Simulation summary

formula, case, theory, remark, result
H2O2(ads) → 2 OH(ads) on Rh(111) with 11.9 preadsorbed O atoms per nm², supercell area of 1.01 nm², optB88-vdW//rev-vdW-DF2, not checked against measurements, ΔE_rxn (species adsorbed separately) -1.13 eV
fluorinated (-111) facet of m-HfO2 carrying 18.3 F per square nanometre, "ligand transfer F* + AlCl3 → Cl* + AlFCl2, which hands Cl to a top Hf atom (originally bonded to 5 F and 3 O), 1.31 nm² supercell", HSE06-D3(BJ)//r2SCAN+rVV10, "not checked against measurements; other bonds change too; the starting site has a lower form; the surface is metastable, as it has a lower form", ΔE from the most strongly bound state found to the isolated products 2.01 eV
clean bixbyite In2O3(111), "ligand transfer O* + TaF5 → O-TaF4* + F*, which hands F to a top In atom (originally bonded to 5 O), 1.78 nm² supercell", r2SCAN+rVV10, not checked against measurements; the ligand ends on another atom, ΔE from the separated reactants to the product -2.31 eV
Si2H6_ads + F_ads → SiH3SiH2_ads + HF_ads on mixed Si/Ti-terminated C54-TiSi2(131) (a < b < c), -, optB88-vdW//rev-vdW-DF2, not checked against measurements; an adsorbate has partly split, ΔE_rxn (species adsorbed separately) 1.06 eV
α-cristobalite SiO2 cut along the (101) plane and hydroxylated to 4.9 Q³ Si–OH groups per nm², "etch step (*O)2HfF2 + HF(g) + H2O(g) → (*O)HfF3 + *OH + H2O(g) (HF breaking the Hf-O back bond, with H2O as the proton's relay; once the site has reacted with 1 HF; Hf in place of the reacting Si atom; the site also has a dative bond to *OH), cell area 1.63 nm²", rev-vdW-DF2//r2SCAN+rVV10, not checked against measurements; the path runs on past a lower adduct, E(separated products) − E(separated reactants) -0.49 eV; energy of reaction from infinitely separated reactants to surface-bound products prior to desorption -0.98 eV; desorption energy of the gas-phase product 0.49 eV
the reaction Al(iPr-amd)(C2H5)* → Al(iPr-amd)* + C2H5* on Al-terminated NiAl(100), "iPr-amd: N,N'-diisopropylacetamidinate", optB88-vdW//rev-vdW-DF2, this method puts whole depositions too far uphill, ΔE_rxn (species adsorbed separately) -0.01 eV
dissociation of adsorbed Si3H8 into adsorbed SiH3SiH2 and SiH3 on the Si-terminated (112) surface of tetragonal MoSi2 carrying 1.8 C6H6 per nm², supercell area of 1.65 nm², r2SCAN+rVV10//rev-vdW-DF2, not checked against measurements; an adsorbed state may be short-lived, ΔE_rxn (species adsorbed separately) -0.90 eV
"Si0.5Ge0.5(100)-(2×1), with one F on each dimer atom", "etch step H(g) → H (on the site's neighbour Ge), with the surface's Ge-Ge parted (the first reaction of H• near the Si-Ge back bond of (*Ge)(*GeF)(*Si)SiF), near the site: one Ge that starts bonded to Si at 2.39, Ge at 2.44, Ge at 2.44 and Ge at 2.45 Å, 1.22 nm² cell", rev-vdW-DF2//r2SCAN+rVV10, not checked against measurements; one random arrangement of the alloy, reaction energy ΔE_r (product relative to isolated reactants) -1.25 eV
dissociation of adsorbed CHCCHCC into adsorbed CCCHCC and H on Al/Co-terminated CoAl(110) with 4.4 preadsorbed O atoms per nm², supercell area of 0.91 nm², optB88-vdW//rev-vdW-DF2, not checked against measurements; the layer rearranges into a lower form than its reference, ΔE_rxn (species adsorbed separately) -0.31 eV
reaction SiH3Cl* → SiH3* + Cl* on Ni-terminated δ-Ni2Si(100) (axes b < a < c) precovered with 2.9 PF3 per nm², supercell area of 1.05 nm², optB88-vdW//rev-vdW-DF2, "not checked against measurements; an adsorbed state may be short-lived; it may split as it lands; the layer rearranges into a higher form than its reference, and a lower one may exist", ΔE_rxn (species adsorbed separately) -0.33 eV
dissociation of adsorbed HCOOH into adsorbed CHOH and O on CO-precovered Mo(110) (10.7 CO per nm²), supercell area of 1.12 nm², optB88-vdW//rev-vdW-DF2, not checked against measurements, ΔE_rxn (species adsorbed separately) -0.42 eV
otherwise H-covered Ge(110), "reaction I* + H* → HI(g) (recombinative desorption) at two bonded surface atoms (Ge-I and Ge-H), 1.36 nm² cell", HSE06-D3(BJ)//r2SCAN+rVV10 with a ωB97M-V cluster correction, not checked against measurements, ΔE_rxn (separated products) 2.52 eV; energy change of reaction up to the adsorbed products 2.04 eV; E_des of the gaseous product 0.48 eV
NiCl2* + BH2* → NiCl* + BH2Cl* on Ni(111), -, rev-vdW-DF2, this method puts whole depositions too far uphill, ΔE_rxn (species adsorbed separately) 0.49 eV
HfSiO4 (amorphous), "reaction Si-O + HBr → Si-Br + H-O of one molecule with one Si-O bond, scission of a representative 1.62 Å bond, with 4 O around the attacked silicon and 2 Si subtending 138° at the leaving oxygen", r2SCAN on r2SCAN+rVV10 geometries, the same calculation in r2SCAN+rVV10 missed its lab check on reaction energies; a learned potential made the glass; other bonds change too; the search is unsure in glasses with a metal, reaction energy relative to the gas-phase molecule and the pristine glass (negative = exothermic) 1.15 eV
Y2O3 (amorphous), "reaction Y-O + HBr → Y-Br + H-O of one molecule with one Y-O bond, one typical site: 2.45 Å bond, attacked Y with 7 O neighbors, leaving O with 4 Y neighbors, angles to the bond 88°, 91° and 141°", r2SCAN+rVV10, this method missed its lab check on reaction energies; a learned potential made the glass; other bonds change too; the search is unsure in glasses with a metal; the molecule falls apart with no barrier; the attacked bond doesn't fully break, reaction energy relative to the gas-phase molecule and the pristine glass (negative = exothermic) -0.75 eV
SiHCl3* → SiHCl2* + Cl* on Ni/Si-terminated NiSi(111) with 1.9 EtCp/nm² preadsorbed, supercell area of 1.54 nm², RPBE//rev-vdW-DF2, not checked against measurements, ΔE_rxn (species adsorbed separately) -1.39 eV
reaction HfH(NH2)CpCl2* → HfH(NH2)CpCl* + Cl* on Hf/N-terminated HfN(100), -, r2SCAN+rVV10//rev-vdW-DF2, this method puts whole depositions too far uphill, ΔE_rxn (species adsorbed separately) -0.45 eV
elementary step Pt(CH3)F5* + * → PtF5* + CH3* on Pt(111), -, r2SCAN+rVV10//rev-vdW-DF2, this method puts whole depositions too far uphill, ΔE_rxn (species adsorbed separately) -0.01 eV
SiHI2* → SiHI* + I* on Si-terminated HfSi(210) (b < c < a), -, optB88-vdW//rev-vdW-DF2, not checked against measurements; an adsorbate has partly split, ΔE_rxn (species adsorbed separately) -0.20 eV
otherwise adsorbate-free Si(001)-(2×1), "reaction SiHCl2* → SiHCl* + Cl* (decomposition of an adsorbed fragment; the group's Cl moves to a surface Si atom that is bonded to its site, and its Si atom bonds to a surface Si atom that is bonded to its site) at neighbouring atoms of two dimers in one row (Si-SiHCl2 and Si-H), 2.36 nm² supercell", HSE06-D3(BJ)//r2SCAN+rVV10, not checked against measurements; the reference surface isn't in its lowest form; the reference surface relaxed to a lower form, energy of reaction 0.05 eV; reaction energy to the product at the most stable site found -0.75 eV
*Ir(CH2CHCH2)2 + *H → *Ir(CH2CHCH2) + *CH3CHCH2 on Ir(100), -, optB88-vdW//rev-vdW-DF2, this method puts whole depositions too far uphill, ΔE_rxn (species adsorbed separately) 0.24 eV
breakdown of SiI2OCH(CH3)2 already adsorbed on Si/Ti-terminated Ti5Si3(0001) into CH3CH(CH3)O* and SiI2*, -, optB88-vdW//rev-vdW-DF2, not checked against measurements; the program warned about an electronic state, ΔE_rxn (species adsorbed separately) -1.14 eV
dissociation of adsorbed CHCHCH into adsorbed C2H2 and CH on the Al-terminated Ni2Al3(10-11) surface, -, RPBE//rev-vdW-DF2, not checked against measurements, ΔE_rxn (species adsorbed separately) -0.59 eV
the reaction CH3NC(CH2)N* → CH3NC(CH)N* + H* on Al/Cu-terminated θ-CuAl2(101), -, RPBE//rev-vdW-DF2, not checked against measurements, ΔE_rxn (species adsorbed separately) -0.12 eV